According to GGA-PBEsol, Ag_Ru at the Σ5(310)[001] STGB in RuAl (CsCl structure) (solute coverage 1.18 atoms/nm²) (remark: not checked against measurements; the solute's site lies off the boundary plane) has an energy of segregation from the same kind of site in bulk RuAl to the most stable site (negative if bound) of -0.02 eV.
At the HISS + one-dimensional multiphonon theory with HSE06 coupling level, interstitial Na in alpha-quartz SiO2 (P3221) (net spin 1 μB at charge 0 and 0 μB at charge -1, in a metastable form at charge 0) (remark: one charge is never the lowest (negative U); near or past the s-wave limit, so it only shows fast capture; such values missed their lab check badly, and real capture can be far faster) shows an electron-capture cross section of the 0 charge state at room temperature, direct multiphonon process of 2.9e-13 cm².
According to r²SCAN + Boltzmann transport with a constant mean free path, Mg4Ir7As6 (Im-3m) (r2SCAN structure) (remark: this method missed its lab check) has an ordinary Hall coefficient for ωcτ ≪ 1 at 295 K (RH < 0 for electrons) of 5.41 ×10⁻¹⁰ m³/C.
According to rev-vdW-DF2 on r²SCAN+rVV10 geometries, the reaction Si-OH + NH3 → Si-NH2 + H2O of one molecule with one Si-OH bond in amorphous SiO2 with one OH group to six Si (modelled as Si36O75H6) (at one 1.62 Å bond picked for a low product, with the attacked Si bonded to 4 O, and the leaving O to 1 H and 1 Si at an angle of 114° to the bond) (remark: barely checked against measurements; the glass is a bond-switching model; other bonds change too; probably about 0.2 eV too low, to judge by coupled cluster on molecules; the highest of 2 saddles; includes the molecule's move from another atom, where it may react more easily) has an energy barrier relative to the most stable pre-reaction complex at the bond of 1.71 eV.
At the r²SCAN level, an In atom (with a share of the trapped electrons; neighbours O at 2.18, 2.22, 2.24 and 2.34 Å; nearest metal Zn at 2.73 Å; 2.71 Å from the defect) at interstitial H (charge -1; as a hydroxyl; nearest metals Zn at 2.3 Å, Zn at 2.4 Å, In at 2.7 Å, In at 2.7 Å and In at 3.1 Å) in amorphous mixed oxide of indium, gallium and zinc in the atomic proportions 5:1:6 (remark: a learned potential made the glass; metals trap two of the electrons, and in HSE06 such forms are almost never as stable as charge +1; includes a lasting rearrangement of the glass) shows a defect-induced increase in the s-electron population of the atom's sphere of 0.13.
At the PBEsol ΔSCF on HSE06 geometries level, an Al atom (bonded to 3 O at 1.79 to 1.84 Å and 1 Al at 2.62 Å; 1.5 Å from the defect's centre; 4.7 Å into the amorphous Al2O3 from the interface) at an O vacancy (charge 0; 5.2 Å into the amorphous Al2O3 from the interface) in a stack of amorphous ZrO2 on an amorphous Al2O3 substrate (remark: atoms' shifts narrowly missed their lab check; one small model of the interface; the frozen core made Al's shifts 12% off in test molecules) shows an Al 2p BE shift vs. the same atom without the defect of -0.99 eV, an Al 2p binding-energy shift excluding final-state screening, vs. the same atom with no defect of -0.36 eV and a contribution of final-state screening to the aluminum 2p XPS shift compared with the same atom without the defect of -0.63 eV.
According to rev-vdW-DF2, the surface reaction TiBr2* → TiBr* + Br* on the Al-terminated γ-TiAl(110) surface (remark: this method missed its lab check) has a reaction barrier measured from the adsorbed reactant of 0.82 eV.
According to PBEsol on HSE06 geometries, an O–Si defect pair (O_i–Si_In) in cubic indium oxide (charge +2, spin 1/2, on the In site with 6 O at a mean 2.19 Å, about C1 symmetry, nucleus: O with 1 O at 1.32 Å and 1 Si at 1.87 Å, part of the defect and with the most spin) has a ¹⁷O isotropic hyperfine coupling constant of -21.4 MHz, an A_dip(¹⁷O) (A∥ = A_iso + 2A_dip) of -74.2 MHz and a spin density integrated over the atom's Voronoi cell of 0.420 electrons.
At the HSE06 on r²SCAN geometries level, an O atom (bonded to 1 In, 1 Ga and 2 Zn; 3.46 Å from the defect) at an O vacancy (charge +2; the missing O was bonded to 3 In and 1 Zn; nearest metals In at 2.2 Å, In at 2.6 Å, Zn at 2.7 Å, In at 2.7 Å and In at 3.3 Å) in amorphous mixed oxide of indium, gallium and zinc in the atomic proportions 2:1:1 (remark: such values missed their lab check; a learned potential made the glass; includes a lasting rearrangement of the glass) shows an oxygen-17 quadrupolar coupling C_Q of 3.92 MHz.
According to rev-vdW-DF2, the band of the Hf-Cl stretch of Cl bonded to Hf (one mode per cell) at the reacting site after the step N-H* + HfCl4 → N-HfCl3* + HCl on AlN(10-10), with one NH2 on each top Al and one H on each top N (0.9 nm² cell) (remark: the product may have lower forms) has a d_avg of the bonds involved in the stretching mode of 2.362 Å.
According to B2GP-PLYP-D3(BJ)//ωB97X-D3(BJ), the gas-phase dissociative electron attachment e⁻ + PMe2(NHtBu) → PMe2⁻ + NHtBu (remark: not checked against measurements) has a 0 K thermochemical limit for the reaction of 2.68 eV.
According to ωB97M-V/C-PCM//B3LYP-D4, the aqueous oxidation of the Ge-Ge bond of GeH(GeH3)(SiH3)-GeH3 (a cluster model of SiGe) by peracetic acid (oxidation by a one-step mechanism, 1 mol dm⁻³ etchant, 3 explicit water molecules added) (remark: this method missed its lab check; B3LYP-D4 and ωB97M-V disagree, so the saddle may be misplaced; probably too high, as this functional overestimates saddles with a long O-O bond; ωB97M-V's barriers for Ge and SiGe are far above those from measured etch rates) has a largest free energy barrier at 25 °C measured from the reactants or any preceding minimum of 166.6 kJ mol⁻¹ and a lg(k/s⁻¹) per bond from Eyring theory at 25 °C and c(etchant) = 1 mol/L of -16.4.
According to GGA-PBEsol, Gd-substituted wurtzite GaN (8.33% cation-site substitution) (zero stress, one Ga44Gd4N48 special quasirandom structure (SQS)) (remark: not checked against measurements) has a low-frequency dielectric constant for E ⊥ c, clamped cell of 10.80 and a static dielectric tensor component ε33 at fixed strain of 12.31.
At the RPBE//rev-vdW-DF2 level, the reaction Ir(CH3C(O)CC(CH3)O)(acac)2* → Ir(acac)2* + CH3C(O)CC(CH3)O* on Ir(211) (acac: acetylacetonate) (remark: the barrier may be too low, as DFT didn't follow the whole path) shows a reaction barrier measured from the adsorbed reactant of 0.32 eV.
According to ωB97M-V without VV10//ωB97X-D3(BJ), gaseous Ti(NEt2) (name: (diethylamido)titanium) (remark: not checked against measurements; a ground state's spin is unsure) has a mean electronic polarisability at zero frequency of 24.4 Å^3.
At the r²SCAN-D4/SMD//B3LYP-D4 level, Si–N bond cleavage by HF together with H3O⁺ in the silicon nitride cluster model Si(NH2)(OH)2-NHSiH3 in aqueous solution (associative reaction path, 1 M etchant as a preformed complex, 3 added explicit waters) (remark: this method missed its lab check; probably overstates the barrier, as another protonated group would leave first; rough, as its top isn't a saddle; ωB97M-V's Si-N barriers are far below those from measured etch rates) shows a largest free energy barrier at 25 °C measured from the reactants or any preceding minimum of 18.5 kJ mol⁻¹ and a lg(k/s⁻¹) per bond from Eyring theory at 25 °C and c(preassociated etchant) = 1 mol/L of 9.6.
At the ωB97M-V//ωB97X-D3(BJ) level, the gas-phase dissociative electron attachment e⁻ + MoCpH(CO)3 → MoH(CO)3 + Cp⁻ (remark: not checked against measurements) shows a 0 K thermochemical limit for the reaction of 3.25 eV.
At the r²SCAN+rVV10 on r²SCAN geometries level, an excess Ga atom in non-crystalline Si2N2O (net charge 0, mean of per-cell minimum-energy sites) (remark: not checked against measurements; a learned potential made the glass; the guest binds to a flaw of the glass in some cells; an electronic state is unsure) shows a formation energy in the Ga-rich limit (bulk Ga reference) of 1.26 eV and a solution energy (atomic Ga reference) of -1.77 eV.
At the rev-vdW-DF2 level, *MoCl3 → *MoCl2 + *Cl on t-MoSi2(112) (tetragonal phase, Si-terminated) (remark: this method missed its lab check) shows a reaction barrier measured from the adsorbed reactant of 0.22 eV.
At the r²SCAN-D4//ωB97X-D3(BJ) level, the gas-phase protolysis RhCl(CO)2 + HN(CH3)2 → Rh(N(CH3)2)(CO)2 + HCl (remark: the same calculation in ωB97M-V missed its lab check on transition metals' reaction enthalpies) shows a reaction enthalpy ΔHr (298 K) of 49.1 kJ mol⁻¹.
According to r²SCAN with semicore states, a Zn atom (bonded to 6 O at 2.03 to 2.38 Å) in InGaZnO4 with an amorphous structure (pristine structure from quench run 7) (remark: such values missed their lab check; a learned potential made the glass) has an electric quadrupole interaction constant C_Q(⁶⁷Zn) of 22.2 MHz.
At the r²SCAN level, V_O near the a-HfO2/a-Al2O3 interface (at a depth of 0.5 Å in amorphous Al2O3 from interface 2, with 2 Al and 1 Hf nearest neighbors) (remark: one site in one model; shallow levels aren't counted; a nearby site is lower; a lower state of another sort isn't counted; a lower structure may be missing) shows a thermodynamically stable charge state with EF at the valence band maximum of amorphous HfO2 of 2 e and a most stable charge state when EF lies at the CBM of a-HfO2 of -2 e.
At the HSE06 on r²SCAN geometries level, an O vacancy holding one H (charge 0; as H on metal; the missing O was bonded to 3 In; nearest metals In at 1.9 Å, In at 2.1 Å, In at 2.5 Å, Zn at 2.6 Å and In at 3.6 Å) in amorphous In-Ga-Zn oxide (In:Ga:Zn = 3:1:1) (remark: not checked against measurements; a learned potential made the glass; this form is never the stable one in HSE06) shows a standard deviation σ of the entire In, Ga and H hyperfine pattern in ESR of 330.4 mT, a standard deviation σ of the entire In, Ga and H hyperfine pattern in ESR after removing the nucleus with the largest contribution of 183.8 mT and a PR_spin (fraction of cell, ≈170 atoms) of 0.042.
At the ωB97M-V//r²SCAN+rVV10 level, the reaction Si-H* + PH3 → Si-PH2* + H2 on hydrogen-terminated silicon (110) surface with one H atom on each topmost Si (simulation cell cross-section 1.25 nm²) (remark: r2SCAN+rVV10 missed its lab check on barriers) shows a barrier height measured from the adsorbed state of 2.61 eV and an apparent barrier (transition state vs. separated reactants) of 2.43 eV.